Relaxed structures from a DFT study of these cases, among others:
- the reaction O(surface) + 2 HF(g) → 2 F(surface) + H2O(g) on a rearranged form of bare monoclinic HfO2(001), after replacing 0.9 O per nm² by 2 F each
- the reaction O(surface) + F2(g) → 2 F(surface) + 1/2 O2(g) on a rearranged form of bare monoclinic HfO2(001), after replacing 0.9 O per nm² by 2 F each
- the reaction O(surface) + 2 HF(g) → 2 F(surface) + H2O(g) on a rearranged form of bare monoclinic HfO2(001), after replacing 2.8 O per nm² by 2 F each
- the reaction O(surface) + F2(g) → 2 F(surface) + 1/2 O2(g) on a rearranged form of bare monoclinic HfO2(001), after replacing 2.8 O per nm² by 2 F each
- the removal of one surface atom as HfF4(g) on a rearranged form of bare monoclinic HfO2(001), after replacing 2.8 O per nm² by 2 F each
- the reaction O(surface) + 2 HF(g) → 2 F(surface) + H2O(g) on a rearranged form of bare monoclinic HfO2(001), after replacing 5.7 O per nm² by 2 F each
- the reaction O(surface) + F2(g) → 2 F(surface) + 1/2 O2(g) on a rearranged form of bare monoclinic HfO2(001), after replacing 5.7 O per nm² by 2 F each
- the removal of one surface atom as HfF4(g) on a rearranged form of bare monoclinic HfO2(001), after replacing 5.7 O per nm² by 2 F each

They can include metastable forms and reference structures, such as a clean host or a free molecule. Learned potentials proposed many of the starting structures, and made any amorphous part.

The surface at one coverage (F2Hf32O63), relaxed in r2SCAN+rVV10 with the first 24 atoms held:
97
Lattice="10.179 0 0 0 10.3684 0 0 0 29" pbc="T T F"
O 4.043 3.686 2
O 9.132 3.686 2
O 4.043 8.87 2
O 9.132 8.87 2
O 1.29 1.035 2.263
O 6.38 1.035 2.263
O 1.29 6.219 2.263
O 6.38 6.219 2.263
Hf 2.806 4.949 2.895
Hf 7.896 4.949 2.895
Hf 2.806 10.133 2.895
Hf 7.896 10.133 2.895
Hf 0.106 2.399 3.099
Hf 5.196 2.399 3.099
Hf 0.106 7.583 3.099
Hf 5.196 7.583 3.099
O 1.55 3.67 3.667
O 6.64 3.67 3.667
O 1.55 8.854 3.667
O 6.64 8.854 3.667
O 3.633 1.3 3.998
O 8.723 1.3 3.998
O 3.633 6.484 3.998
O 8.723 6.484 3.998
O 3.935 3.969 4.554
O 9.023 3.965 4.576
O 3.926 9.138 4.588
O 9.014 9.16 4.598
O 0.867 1.599 4.998
O 5.966 1.589 4.974
O 0.87 6.783 5.004
O 5.963 6.782 4.993
Hf 2.487 2.799 5.45
Hf 7.572 2.792 5.458
Hf 2.462 7.999 5.481
Hf 7.556 7.991 5.467
Hf 4.771 0.21 5.809
Hf 9.827 0.245 5.833
Hf 4.737 5.411 5.81
Hf 9.841 5.399 5.826
O 1.225 4.151 6.3
O 6.337 4.185 6.258
O 6.328 9.326 6.311
O 1.221 9.366 6.304
O 3.202 1.275 6.703
O 8.265 1.28 6.705
O 3.166 6.478 6.744
O 8.276 6.49 6.747
O 3.615 3.834 7.08
O 8.714 3.842 7.149
O 3.564 9.003 7.198
O 8.675 9.016 7.209
O 5.596 0.992 7.6
O 0.464 1.029 7.711
O 0.423 6.165 7.7
O 5.506 6.163 7.688
Hf 2.092 4.947 8.084
Hf 7.152 4.938 8.062
Hf 2.063 10.143 8.089
Hf 7.161 10.161 8.121
Hf 4.409 2.405 8.391
Hf 9.499 2.494 8.53
Hf 4.265 7.516 8.531
Hf 9.354 7.539 8.471
O 6.025 3.528 8.869
O 0.746 8.775 8.933
O 0.905 3.659 9.05
O 5.765 8.896 8.97
O 2.892 1.274 9.296
O 8.029 1.293 9.323
O 2.723 6.396 9.416
O 7.774 6.497 9.37
O 3.394 3.852 9.622
O 8.278 4.005 9.763
O 3.066 9.101 9.871
O 8.156 9.139 9.889
O 5.306 1.569 10.238
O 0.004 6.702 10.443
O 5.039 6.805 10.375
O 0.124 1.769 10.485
Hf 1.956 2.659 10.756
Hf 6.792 2.851 10.839
Hf 1.442 8.081 10.762
Hf 6.486 8.108 10.816
Hf 4.089 0.198 10.941
Hf 9.037 0.322 10.996
Hf 3.816 5.221 11.077
Hf 8.621 5.651 11.066
O 5.45 4.175 11.528
O 0.344 9.401 11.644
O 5.418 9.389 11.811
O 2.848 1.294 11.923
O 7.707 1.366 11.921
O 2.243 4.257 11.855
F 2.733 7.009 11.978
O 7.598 6.962 12.004
F 8.181 4.079 12.255

The surface at one coverage (F6Hf32O61), relaxed in r2SCAN+rVV10 with the first 24 atoms held:
99
Lattice="10.179 0 0 0 10.3684 0 0 0 29" pbc="T T F"
O 4.043 3.686 2
O 9.132 3.686 2
O 4.043 8.87 2
O 9.132 8.87 2
O 1.29 1.035 2.263
O 6.38 1.035 2.263
O 1.29 6.219 2.263
O 6.38 6.219 2.263
Hf 2.806 4.949 2.895
Hf 7.896 4.949 2.895
Hf 2.806 10.133 2.895
Hf 7.896 10.133 2.895
Hf 0.106 2.399 3.099
Hf 5.196 2.399 3.099
Hf 0.106 7.583 3.099
Hf 5.196 7.583 3.099
O 1.55 3.67 3.667
O 6.64 3.67 3.667
O 1.55 8.854 3.667
O 6.64 8.854 3.667
O 3.633 1.3 3.998
O 8.723 1.3 3.998
O 3.633 6.484 3.998
O 8.723 6.484 3.998
O 3.934 3.969 4.564
O 9.023 3.962 4.564
O 3.931 9.151 4.59
O 9.016 9.156 4.58
O 0.862 1.604 5.004
O 5.961 1.59 4.998
O 0.87 6.79 4.997
O 5.958 6.788 4.992
Hf 2.485 2.796 5.447
Hf 7.572 2.796 5.458
Hf 2.476 7.992 5.474
Hf 7.557 7.997 5.463
Hf 4.749 0.222 5.836
Hf 9.835 0.223 5.831
Hf 4.734 5.419 5.811
Hf 9.844 5.398 5.806
O 1.249 4.168 6.266
O 6.323 4.174 6.262
O 6.314 9.344 6.319
O 1.256 9.381 6.275
O 3.183 1.297 6.733
O 8.261 1.282 6.748
O 3.177 6.479 6.731
O 8.272 6.473 6.715
O 3.616 3.84 7.122
O 8.705 3.815 7.124
O 3.606 9.02 7.195
O 8.674 9.011 7.152
O 0.423 0.961 7.705
O 5.536 1.002 7.684
O 0.431 6.141 7.669
O 5.54 6.194 7.668
Hf 7.172 4.956 8.032
Hf 2.064 4.933 8.066
Hf 2.064 10.135 8.099
Hf 7.165 10.16 8.102
Hf 4.321 2.421 8.46
Hf 9.437 2.398 8.514
Hf 9.385 7.541 8.455
Hf 4.362 7.579 8.526
O 0.857 3.565 8.933
O 5.932 3.613 8.935
O 0.807 8.746 8.866
O 5.886 8.865 9.023
O 2.79 1.327 9.347
O 7.872 6.42 9.331
O 7.848 1.315 9.419
O 2.783 6.447 9.361
O 3.2 3.932 9.717
O 8.279 3.934 9.685
O 3.116 9.13 9.828
O 8.293 9.106 9.76
O 0.021 6.75 10.349
O 0.054 1.636 10.423
O 5.195 1.645 10.367
O 5.139 6.81 10.395
Hf 6.81 2.826 10.68
Hf 1.558 7.977 10.743
Hf 1.749 2.739 10.805
Hf 6.617 8.163 10.95
Hf 3.944 0.246 11.009
Hf 3.736 5.513 11.028
Hf 8.783 5.496 11.016
Hf 9.121 0.055 11.063
F 0.26 4.192 11.516
F 5.369 4.2 11.493
O 0.507 9.4 11.613
O 5.257 9.36 11.764
O 2.628 1.349 11.933
O 7.618 6.726 11.922
O 2.649 6.849 11.944
F 7.814 1.483 11.951
F 7.777 3.988 12.128
F 2.704 4.068 12.166
F 7.875 9.364 12.276

The surface at one coverage (F12Hf32O58), relaxed in r2SCAN+rVV10 with the first 24 atoms held:
102
Lattice="10.179 0 0 0 10.3684 0 0 0 29" pbc="T T F"
O 4.043 3.686 2
O 9.132 3.686 2
O 4.043 8.87 2
O 9.132 8.87 2
O 1.29 1.035 2.263
O 6.38 1.035 2.263
O 1.29 6.219 2.263
O 6.38 6.219 2.263
Hf 2.806 4.949 2.895
Hf 7.896 4.949 2.895
Hf 2.806 10.133 2.895
Hf 7.896 10.133 2.895
Hf 0.106 2.399 3.099
Hf 5.196 2.399 3.099
Hf 0.106 7.583 3.099
Hf 5.196 7.583 3.099
O 1.55 3.67 3.667
O 6.64 3.67 3.667
O 1.55 8.854 3.667
O 6.64 8.854 3.667
O 3.633 1.3 3.998
O 8.723 1.3 3.998
O 3.633 6.484 3.998
O 8.723 6.484 3.998
O 3.941 3.964 4.555
O 9.018 3.969 4.567
O 3.94 9.156 4.564
O 9.02 9.152 4.57
O 0.864 1.603 5.004
O 5.952 1.607 5.012
O 0.864 6.791 5.003
O 5.957 6.792 5.002
Hf 2.49 2.795 5.443
Hf 2.488 7.985 5.446
Hf 7.569 2.808 5.465
Hf 7.568 7.997 5.467
Hf 4.753 0.213 5.833
Hf 9.831 0.22 5.824
Hf 4.763 5.39 5.816
Hf 9.824 5.411 5.816
O 1.242 4.182 6.242
O 6.348 4.177 6.283
O 1.249 9.372 6.25
O 6.352 9.382 6.279
O 3.179 1.29 6.749
O 3.181 6.464 6.731
O 8.253 1.292 6.776
O 8.248 6.472 6.757
O 3.607 3.819 7.099
O 8.707 3.822 7.132
O 3.603 9.003 7.111
O 8.706 9.007 7.137
O 0.411 0.951 7.688
O 5.519 0.964 7.717
O 0.408 6.138 7.682
O 5.534 6.142 7.672
Hf 2.051 4.944 8.017
Hf 7.209 4.987 8.087
Hf 2.048 10.114 8.055
Hf 7.201 10.153 8.093
Hf 4.33 7.549 8.446
Hf 4.301 2.381 8.467
Hf 9.38 2.373 8.504
Hf 9.398 7.569 8.527
O 0.846 3.53 8.884
O 5.9 3.621 8.916
O 0.865 8.721 8.893
O 5.933 8.755 8.859
O 2.725 1.275 9.395
O 2.737 6.459 9.351
O 7.847 6.49 9.447
O 7.796 1.349 9.472
O 3.163 3.931 9.638
O 8.287 3.954 9.702
O 3.224 9.085 9.672
O 8.274 9.174 9.717
O 5.089 6.811 10.336
O 0.042 1.562 10.361
O 5.034 1.71 10.396
O 0.036 6.766 10.37
Hf 1.685 2.752 10.652
Hf 6.728 2.846 10.655
Hf 6.671 8.113 10.723
Hf 1.71 7.902 10.756
Hf 3.909 0.094 11.002
Hf 3.759 5.432 10.974
Hf 8.918 5.464 11.224
Hf 8.945 0.249 11.274
F 0.288 4.066 11.4
F 0.295 9.244 11.437
F 5.382 4.237 11.535
O 5.451 9.44 11.495
F 7.293 1.322 11.946
F 7.253 6.506 11.915
O 2.584 6.598 11.927
F 2.598 1.403 11.97
F 2.734 3.898 12.059
F 7.795 3.864 12.121
F 2.669 9.248 12.12
F 7.94 9.004 12.171
F 9.646 0.823 12.943
F 9.566 5.963 12.933

The surface at one coverage (F18Hf32O55), relaxed in r2SCAN+rVV10 with the first 24 atoms held:
105
Lattice="10.179 0 0 0 10.3684 0 0 0 29" pbc="T T F"
O 4.043 3.686 2
O 9.132 3.686 2
O 4.043 8.87 2
O 9.132 8.87 2
O 1.29 1.035 2.263
O 6.38 1.035 2.263
O 1.29 6.219 2.263
O 6.38 6.219 2.263
Hf 2.806 4.949 2.895
Hf 7.896 4.949 2.895
Hf 2.806 10.133 2.895
Hf 7.896 10.133 2.895
Hf 0.106 2.399 3.099
Hf 5.196 2.399 3.099
Hf 0.106 7.583 3.099
Hf 5.196 7.583 3.099
O 1.55 3.67 3.667
O 6.64 3.67 3.667
O 1.55 8.854 3.667
O 6.64 8.854 3.667
O 3.633 1.3 3.998
O 8.723 1.3 3.998
O 3.633 6.484 3.998
O 8.723 6.484 3.998
O 3.938 3.96 4.55
O 9.028 3.969 4.566
O 9.031 9.149 4.564
O 3.942 9.155 4.565
O 0.853 1.607 5.005
O 5.948 1.62 5.025
O 0.863 6.796 5.009
O 5.95 6.809 5.022
Hf 2.473 2.801 5.432
Hf 7.589 2.793 5.461
Hf 2.484 7.992 5.454
Hf 7.576 8.006 5.468
Hf 4.763 0.207 5.824
Hf 9.839 0.204 5.84
Hf 4.765 5.384 5.804
Hf 9.837 5.405 5.828
O 6.388 9.433 6.25
O 1.254 4.196 6.256
O 6.359 4.169 6.261
O 1.276 9.384 6.262
O 3.196 1.296 6.71
O 3.176 6.466 6.749
O 8.258 1.284 6.79
O 8.245 6.474 6.772
O 3.597 3.824 7.081
O 8.713 3.817 7.129
O 3.626 8.997 7.121
O 8.712 9.017 7.122
O 0.443 0.945 7.682
O 5.474 6.022 7.683
O 0.416 6.142 7.692
O 5.471 0.908 7.789
Hf 2.067 4.965 8.067
Hf 7.193 4.959 8.072
Hf 7.153 10.121 8.125
Hf 2.131 10.153 8.073
Hf 4.263 2.428 8.401
Hf 4.299 7.491 8.439
Hf 9.419 2.352 8.48
Hf 9.375 7.575 8.494
O 6.05 8.48 8.68
O 0.873 3.53 8.87
O 5.973 3.492 8.894
O 0.886 8.75 8.875
O 2.726 1.385 9.269
O 2.692 6.491 9.423
O 7.831 6.479 9.448
O 7.833 1.338 9.467
O 3.239 3.955 9.659
O 8.329 3.965 9.704
O 3.285 9.121 9.741
O 8.321 9.12 9.686
O 5.084 6.704 10.275
O 0.021 6.814 10.329
O 0.035 1.57 10.35
F 5.97 10.082 10.439
F 4.911 1.8 10.519
Hf 1.749 2.697 10.603
Hf 6.874 2.863 10.642
Hf 1.692 7.981 10.618
Hf 6.691 7.987 10.623
Hf 8.928 0.233 11.234
Hf 3.86 5.401 11.225
Hf 9.013 5.469 11.239
F 0.38 4.096 11.356
F 5.461 4.101 11.414
F 0.301 9.258 11.42
Hf 4.147 10.257 11.467
F 2.506 1.138 11.769
F 7.313 1.363 11.944
F 2.214 6.444 11.899
F 7.339 6.494 11.897
F 5.164 8.547 12.004
F 2.778 3.739 12.074
F 7.889 3.869 12.118
F 7.762 9.059 12.091
F 2.693 8.988 12.187
F 9.608 0.759 12.921
F 4.497 5.874 12.935
F 9.665 5.986 12.932
F 4.83 0.646 13.042

The surface at one coverage (F24Hf32O52), relaxed in r2SCAN+rVV10 with the first 24 atoms held:
108
Lattice="10.179 0 0 0 10.3684 0 0 0 29" pbc="T T F"
O 4.043 3.686 2
O 9.132 3.686 2
O 4.043 8.87 2
O 9.132 8.87 2
O 1.29 1.035 2.263
O 6.38 1.035 2.263
O 1.29 6.219 2.263
O 6.38 6.219 2.263
Hf 2.806 4.949 2.895
Hf 7.896 4.949 2.895
Hf 2.806 10.133 2.895
Hf 7.896 10.133 2.895
Hf 0.106 2.399 3.099
Hf 5.196 2.399 3.099
Hf 0.106 7.583 3.099
Hf 5.196 7.583 3.099
O 1.55 3.67 3.667
O 6.64 3.67 3.667
O 1.55 8.854 3.667
O 6.64 8.854 3.667
O 3.633 1.3 3.998
O 8.723 1.3 3.998
O 3.633 6.484 3.998
O 8.723 6.484 3.998
O 3.948 3.968 4.551
O 9.038 3.968 4.551
O 3.948 9.152 4.551
O 9.038 9.152 4.551
O 0.784 1.748 5.093
O 5.873 1.748 5.093
O 0.784 6.932 5.093
O 5.873 6.932 5.093
Hf 2.469 2.868 5.481
Hf 7.558 2.868 5.481
Hf 2.469 8.052 5.481
Hf 7.558 8.052 5.481
Hf 4.743 0.215 5.792
Hf 9.833 0.215 5.792
Hf 4.743 5.399 5.792
Hf 9.833 5.399 5.792
O 1.406 4.445 6.117
O 6.495 4.445 6.117
O 1.406 9.629 6.117
O 6.496 9.629 6.117
O 3.17 1.31 6.779
O 8.259 1.31 6.779
O 3.17 6.494 6.779
O 8.259 6.494 6.779
O 3.649 3.833 7.123
O 8.738 3.833 7.123
O 3.649 9.018 7.123
O 8.738 9.017 7.123
O 0.347 0.787 7.753
O 5.437 0.787 7.753
O 0.347 5.971 7.753
O 5.437 5.971 7.753
Hf 2.085 5.042 8.12
Hf 7.175 5.042 8.12
Hf 2.085 10.226 8.12
Hf 7.175 10.226 8.12
F 1.181 3.184 8.157
F 6.271 3.184 8.157
F 1.181 8.368 8.157
F 6.271 8.368 8.157
Hf 4.335 2.325 8.389
Hf 9.425 2.325 8.389
Hf 4.335 7.509 8.389
Hf 9.425 7.509 8.389
O 2.847 1.384 9.369
O 7.937 1.384 9.369
O 2.847 6.568 9.369
O 7.937 6.568 9.369
F 3.64 4.036 9.577
F 8.73 4.035 9.577
F 3.64 9.22 9.577
F 8.73 9.22 9.577
O 1.133 4.858 10.14
O 6.222 4.858 10.14
O 1.133 10.042 10.14
O 6.222 10.042 10.14
O 0.245 2.262 10.259
O 5.335 2.262 10.259
O 0.245 7.446 10.259
O 5.335 7.446 10.259
Hf 1.803 1.346 11.151
Hf 6.892 1.346 11.151
Hf 1.803 6.53 11.151
Hf 6.892 6.53 11.151
Hf 4.885 3.957 11.336
Hf 9.974 3.957 11.336
Hf 4.885 9.141 11.336
Hf 9.974 9.141 11.336
F 3.255 2.699 11.818
F 8.345 2.699 11.818
F 3.255 7.883 11.818
F 8.345 7.883 11.818
F 3.385 0.1 11.85
F 8.475 0.1 11.85
F 3.385 5.284 11.85
F 8.475 5.284 11.85
F 0.764 0.189 12.552
F 5.853 0.189 12.552
F 0.897 2.78 12.568
F 5.986 2.78 12.568
F 0.764 5.373 12.552
F 5.853 5.373 12.552
F 0.897 7.964 12.568
F 5.986 7.964 12.568
